First-principles data

compound  case  theory  remark  ¹⁷O quadrupole coupling constant (C_Q) [MHz]  EFG asymmetry parameter η
amorphous InGaZnO4  O atom (bonded to 2 In and 2 Ga; to 1 In and 2 Ga without the defect; 3.77 Å from the defect) at interstitial H (charge -1; as H on metal; nearest metals Zn at 1.6 Å, Zn at 1.7 Å, In at 3.2 Å, In at 3.2 Å and Ga at 3.3 Å)  r²SCAN  such values missed their lab check; a learned potential made the glass; usually not the lowest form at this charge  -2.44  0.63